First-principles data

Q: What does DFT-PBE give for a L11 PtCo(112̄0) slab (4.1 Å thick) (remark: doubtful)?
A: The average DOS within approximately ±0.2 eV of the Fermi level is 1.531 states/eV per atom.

Task: estimate the DFT-PBEsol result for an ordered NiGe₀.₅Si₀.₅(0 0 1) slab (P2₁) (13.8 Å thick).
Answer: average DOS within approximately ±0.2 eV of the Fermi level 0.435 states/eV per atom